First-principles data

Q: What does HSE give for an O vacancy (charge +1; the missing O was bonded to 1 In and 3 Zn; nearest metals Zn at 2.0 Å, Zn at 2.2 Å, In at 2.4 Å, Zn at 2.8 Å and Zn at 3.4 Å) in amorphous In-Zn-O with In:Zn = 1:3 (remark: not checked against measurements; a learned potential made the glass; it may ionize in a larger cell)?
A: The energy above the average of the two neighbouring charge states (positive values indicate a form that is never stable) is 1.29 eV.